DFT results

PBEsol predicts that CdPb<sub>3</sub>Se<sub>4</sub> [Pm-3m] has a density of states within about 0.4 eV of the Fermi level of 0.155 states/eV per atom, a shear modulus (Hill average) of 28.20 GPa, a Young's modulus (Hill average) of 72.49 GPa, a highest zone-centre vibration of the computed cell of 110.0 cm⁻¹, a Poisson's ratio (Hill average) of 0.285 and a longitudinal speed of sound in a polycrystal of 3.408 km/s.
vdW-DF-cx gives Y<sub>3</sub>Au<sub>3</sub>Ag<sub>3</sub>Al<sub>2</sub>Ga [Imm2] a density of states within about 0.4 eV of the Fermi level of 0.378 states/eV per atom.
LDA gives MgAgSe<sub>2</sub>O<sub>6</sub> [C2/m] a density of states within about 0.4 eV of the Fermi level of 0.213 states/eV per atom.
r2SCAN gives PbSi<sub>7</sub>C<sub>2</sub>Ge<sub>6</sub> [Imm2] a density of states within about 0.4 eV of the Fermi level of 0.190 states/eV per atom.
PBEsol gives Li<sub>2</sub>ScMnSe<sub>4</sub> [P2/m] a density of states within about 0.4 eV of the Fermi level of 0.237 states/eV per atom, a spin polarisation near the Fermi level of 75.90 % and a largest spin moment on one atom of 3.753 μB.
r2SCAN gives Hf<sub>5</sub>NbPd<sub>2</sub> [I4/mmm] a density of states within about 0.4 eV of the Fermi level of 0.829 states/eV per atom and a highest zone-centre vibration of the computed cell of 196.2 cm⁻¹.
HSE06 predicts that ordered Mo<sub>0.5</sub>W<sub>0.5</sub>Fe<sub>3</sub>Si<sub>2</sub> [I4/mmm] has a density of states within about 0.4 eV of the Fermi level of 0.279 states/eV per atom and a highest zone-centre vibration of the computed cell of 481.0 cm⁻¹.
PBEsol predicts that MgMo<sub>2</sub>Se<sub>4</sub> [Fd-3m] (remark: not the ground state) has a density of states within about 0.4 eV of the Fermi level of 0.509 states/eV per atom, a spin polarisation near the Fermi level of 16.98 %, a shear modulus (Hill average) of 16.98 GPa, a Young's modulus (Hill average) of 46.67 GPa, an elastic constant C11 of 78.11 GPa and an elastic constant C12 of 53.70 GPa.